Task: estimate the DFT (r2SCAN) result for a 2D slab of GaTe.
Answer: IP 5.52 eV

Task: estimate the DFT-PBE result for SrMn4Cu4As4 (space group I4/m, No. 87).
Answer: unit-cell parameter a 10.56 Å and unit-cell edge length c 3.954 Å

Task: estimate the PBE+U result for SrMn4AlO7 (space group Cmc2_1, No. 36).
Answer: calculated E_CBM − E_VBM over the mesh k-points only (may exceed the true E_g, taken as 0 if below 0.1 eV) 0.20 eV

Q: What does DFT-PBEsol give for Al8C3Ge3 (space group C2/m)?
A: The crystal density is 3.533 g/cm^3, the average nearest-neighbor distance ⟨d_NN⟩ is 2.096 Å, the unit-cell parameter a is 20.28 Å, the b is 3.245 Å, the unit-cell edge length c is 6.848 Å and the conventional unit-cell parameter β is 101.5 deg.

Task: estimate the DFT-PBEsol result for TiTaSi4 (space group Amm2, No. 38) (+0.5% strain applied along the [010] axis).
Answer: maximum distance from Ta to its first-shell neighbors 2.923 Å and average Poisson strain -0.165 %

Q: What does PET-MAD-S 1.6+D3(BJ) (machine-learned potential) give for SiH (space group P-3m1) (-3% biaxial strain in the (0001) plane) (remark: without LO-TO splitting)?
A: The highest Γ-point phonon frequency is 2204 cm-1.

Task: estimate the DFT-PBEsol result for a 2D slab of In2SeS (remark: doubtful).
Answer: electron affinity 4.41 eV

Q: What does Tersoff (force field) give for Ge4Si (space group Imma, No. 74)?
A: The volume is 22.1 A^3/atom.

Q: What does DFT (LDA) give for Hf3SnO8 (space group Amm2) (+1.2% biaxial strain in the (001) plane)?
A: The E(ε) − E(0) is 5.357 meV/atom and the mean biaxial stress (tension positive) is 6.965 GPa.

Task: estimate the AM05 result for SnSi2O6 (space group C2, No. 5) (external pressure of 4 GPa).
Answer: hole effective mass m_h* harmonically averaged over directions 2.843 m₀

Task: estimate the DFT-PBEsol result for GeSi3O8 (space group C2) (at 12 GPa) (remark: without LO-TO splitting).
Answer: highest Γ-point phonon frequency 1106 cm-1

Task: estimate the PBE+U result for BaCoF4 (space group Cmc2_1, No. 36).
Answer: calculated E_CBM − E_VBM over the mesh k-points only (may exceed the true E_g, taken as 0 if below 0.1 eV) 3.45 eV

Task: estimate the DFT (r2SCAN) result for a sheet of Sb2Se2Te (-3% biaxial strain in its plane).
Answer: lowest zone-center optical phonon frequency (negative if imaginary) 54.31 cm-1

Q: What does DFT-PBE give for CoIrSi2 (space group P2_1, No. 4)?
A: The E_form is -0.57 eV atom⁻¹.

Q: What does PW91 give for BaSn2P2 (space group I4/mmm, No. 139) (constrained to the BaZn2P2 lattice)?
A: The average DOS within approximately ±0.2 eV of the Fermi level is 0.346 states/eV per atom.

Q: What does DFT-PBE give for LiAuRe2O8 (space group I-4, No. 82) (remark: doubtful: it includes the strain energy of another functional's geometry)?
A: The E_form is -1.44 eV atom⁻¹.